magnesium thioaluminate [R3̄m], at 300 K; r2SCAN+rVV10; single-grain lattice thermal conductivity κl (a axis, 100 nm grain) 15 W/(m K); intragranular κ_lat along the b axis (grain size 100 nm) 15 W/(m K); c-axis lattice thermal conductivity of a single 100 nm grain 1.1 W/(m K)
double perovskite Mn₂CrSbO₆, at 300 K; r2SCAN+U; single-grain lattice thermal conductivity κl (a axis, 100 nm grain) 3.1 W/(m K); intragranular κ_lat along the b axis (grain size 100 nm) 3.0 W/(m K); c-axis lattice thermal conductivity of a single 100 nm grain 3.0 W/(m K)
LiSrBO₃ [P2₁/c], at 300 K; r²SCAN; single-grain lattice thermal conductivity κl (a axis, 100 nm grain) 1.9 W/(m K); intragranular κ_lat along the b axis (grain size 100 nm) 2.7 W/(m K); c-axis lattice thermal conductivity of a single 100 nm grain 2.1 W/(m K)
Mg3Fe2O7 [Cmc21], at 300 K; r2SCAN+U; single-grain lattice thermal conductivity κl (a axis, 100 nm grain) 2.8 W/(m K); intragranular κ_lat along the b axis (grain size 100 nm) 3.2 W/(m K); c-axis lattice thermal conductivity of a single 100 nm grain 3.1 W/(m K)
BiInTeO6 [P-31c], at 300 K; r²SCAN; single-grain lattice thermal conductivity κl (a axis, 100 nm grain) 3.2 W/(m K); intragranular κ_lat along the b axis (grain size 100 nm) 3.2 W/(m K); c-axis lattice thermal conductivity of a single 100 nm grain 2.9 W/(m K)
SnGeTe₃ [P3̄1m], at 600 K; r2SCAN+rVV10 (remark: metallic, and in good metals electrons carry most of the heat; the lattice part leaves out scattering by electrons, so may be too high); single-grain lattice thermal conductivity κl (a axis, 100 nm grain) 0.98 W/(m K); intragranular κ_lat along the b axis (grain size 100 nm) 0.98 W/(m K); c-axis lattice thermal conductivity of a single 100 nm grain 0.40 W/(m K)
Lu4Hf3O12 [P-1], at 300 K; r²SCAN; single-grain lattice thermal conductivity κl (a axis, 100 nm grain) 3.5 W/(m K); intragranular κ_lat along the b axis (grain size 100 nm) 3.9 W/(m K); c-axis lattice thermal conductivity of a single 100 nm grain 3.2 W/(m K)
LaCrOS₂ [Pnma], at 300 K; r²SCAN; single-grain lattice thermal conductivity κl (a axis, 100 nm grain) 2.8 W/(m K); intragranular κ_lat along the b axis (grain size 100 nm) 8.8 W/(m K); c-axis lattice thermal conductivity of a single 100 nm grain 2.1 W/(m K)
Mn₂Se₃S [Pm], at 300 K; r2SCAN+rVV10 (remark: metallic, and in good metals electrons carry most of the heat; the lattice part leaves out scattering by electrons, so may be too high); single-grain lattice thermal conductivity κl (a axis, 100 nm grain) 12 W/(m K); intragranular κ_lat along the b axis (grain size 100 nm) 15 W/(m K); c-axis lattice thermal conductivity of a single 100 nm grain 1.1 W/(m K)
MnSc₂Se₂S₂ [Cm], at 300 K; r²SCAN; single-grain lattice thermal conductivity κl (a axis, 100 nm grain) 1.4 W/(m K); intragranular κ_lat along the b axis (grain size 100 nm) 3.0 W/(m K); c-axis lattice thermal conductivity of a single 100 nm grain 1.6 W/(m K)
barium gallate [Cmc2₁], at 300 K; r²SCAN; single-grain lattice thermal conductivity κl (a axis, 100 nm grain) 1.6 W/(m K); intragranular κ_lat along the b axis (grain size 100 nm) 1.6 W/(m K); c-axis lattice thermal conductivity of a single 100 nm grain 2.0 W/(m K)
KGe3As3 [Pnma], at 300 K; r2SCAN+rVV10; single-grain lattice thermal conductivity κl (a axis, 100 nm grain) 0.91 W/(m K); intragranular κ_lat along the b axis (grain size 100 nm) 4.2 W/(m K); c-axis lattice thermal conductivity of a single 100 nm grain 0.33 W/(m K)
zinc borate phosphate [Cm], at 300 K; r²SCAN; single-grain lattice thermal conductivity κl (a axis, 100 nm grain) 1.5 W/(m K); intragranular κ_lat along the b axis (grain size 100 nm) 1.3 W/(m K); c-axis lattice thermal conductivity of a single 100 nm grain 1.8 W/(m K)
BiIn₂IrO₈ [Cmmm], at 300 K; r²SCAN; single-grain lattice thermal conductivity κl (a axis, 100 nm grain) 9.1 W/(m K); intragranular κ_lat along the b axis (grain size 100 nm) 6.3 W/(m K); c-axis lattice thermal conductivity of a single 100 nm grain 12 W/(m K)
Ba₂OI₂ [Ibam], at 300 K; r2SCAN+rVV10; single-grain lattice thermal conductivity κl (a axis, 100 nm grain) 0.55 W/(m K); intragranular κ_lat along the b axis (grain size 100 nm) 0.56 W/(m K); c-axis lattice thermal conductivity of a single 100 nm grain 1.4 W/(m K)
Sr3IrO6 [R-3], at 600 K; r²SCAN; single-grain lattice thermal conductivity κl (a axis, 100 nm grain) 2.2 W/(m K); intragranular κ_lat along the b axis (grain size 100 nm) 2.2 W/(m K); c-axis lattice thermal conductivity of a single 100 nm grain 1.9 W/(m K)